delta′-NbN (space group P63/mmc), +2% biaxial strain in the (0001) plane by DFT (r2SCAN) → resistivity–mean free path product in the basal plane 26.26 10⁻¹⁶ Ω m², ρ0λ along c 17.80 10⁻¹⁶ Ω m², strain energy per atom 19.58 meV per atom, avg. in-plane stress (+ = tension) 14.20 GPa
Mo-Al compound Mo2Al3 (space group I4/mmm, No. 139) by DFT (PBEsol) → resistivity–mean free path product in the basal plane 11.39 10⁻¹⁶ Ω m², ρ0λ along c 13.95 10⁻¹⁶ Ω m², νH 0.315
AlB2-type YB2 (space group P6/mmm) by DFT (PBE) → resistivity–mean free path product in the basal plane 10.57 10⁻¹⁶ Ω m², ρ0λ along c 14.54 10⁻¹⁶ Ω m²
ScAu2 (space group I4/mmm) by DFT (PBEsol) → resistivity–mean free path product in the basal plane 15.44 10⁻¹⁶ Ω m², ρ0λ along c 16.92 10⁻¹⁶ Ω m²
NbTa2CN2 (space group P3m1, No. 156) by DFT (PBEsol) → resistivity–mean free path product in the basal plane 9.659 10⁻¹⁶ Ω m², νH 0.232, polycrystalline longitudinal elastic wave velocity vl 7.023 km/s, transverse wave speed cT in a polycrystalline solid 4.150 km/s, Debye temperature from elastic constants 618.6 K
ordered AlP0.5Sb0.5 (space group R-3m, No. 166) by DFT (PBEsol) → resistivity–mean free path product in the basal plane 9.821 10⁻¹⁶ Ω m², ρ0λ along c 14.41 10⁻¹⁶ Ω m²
molybdenum phosphide (space group P-6m2, No. 187) by DFT (r2SCAN) → resistivity–mean free path product in the basal plane 13.08 10⁻¹⁶ Ω m², ρ0λ along c 9.190 10⁻¹⁶ Ω m²
W-Re compound W3Re2 (space group R-3m, No. 166) by DFT (r2SCAN) → resistivity–mean free path product in the basal plane 5.808 10⁻¹⁶ Ω m², ρ0λ along c 7.668 10⁻¹⁶ Ω m², νH 0.286, polycrystalline longitudinal elastic wave velocity vl 5.371 km/s, transverse wave speed cT in a polycrystalline solid 2.939 km/s, Debye temperature from elastic constants 391.6 K
delta-tungsten carbide, +2% biaxial strain in the (0001) plane by DFT (PBE) → resistivity–mean free path product in the basal plane 22.38 10⁻¹⁶ Ω m², ρ0λ along c 34.02 10⁻¹⁶ Ω m², strain energy per atom 21.66 meV per atom, avg. in-plane stress (+ = tension) 15.86 GPa
Ni-Cu-Sn compound NiCuSn (space group I4mm, No. 107) by LAK → resistivity–mean free path product in the basal plane 9.155 10⁻¹⁶ Ω m², ρ0λ along c 9.711 10⁻¹⁶ Ω m²
Nb-In compound NbIn (space group I4_1/amd, No. 141) by DFT (PBEsol) → resistivity–mean free path product in the basal plane 27.99 10⁻¹⁶ Ω m², ρ0λ along c 12.80 10⁻¹⁶ Ω m²
Mo2Ti2CN (space group I-4m2, No. 119) by DFT (PBEsol) → resistivity–mean free path product in the basal plane 10.71 10⁻¹⁶ Ω m², ρ0λ along c 11.70 10⁻¹⁶ Ω m², νH 0.298, polycrystalline longitudinal elastic wave velocity vl 6.918 km/s, transverse wave speed cT in a polycrystalline solid 3.710 km/s, Debye temperature from elastic constants 533.3 K